Computed values

- FeB4 [Immm], 57Fe Mössbauer spectrum: r2SCAN meta-GGA Fe Mössbauer shift δ (w.r.t. alpha-Fe) 0.06 mm/s, ΔE_Q(Fe) -0.96 mm/s, V_zz at the Fe nucleus -5.72 ×10²¹ V/m², asymmetry parameter η of the Fe EFG tensor 0.28